Simulation summary

crystal, theory, remark, log10 of the desorption rate constant in s⁻¹ (200 °C), log10 of the desorption rate constant in s⁻¹ (300 °C), log10 of the desorption rate constant in s⁻¹ (400 °C)
MoO2Br adsorbed on the Si-terminated (10-11) surface of hexagonal MoSi2, detailed balance with unit sticking on rev-vdW-DF2, this method missed its lab check on binding energies, -31.4, -22.6, -16.5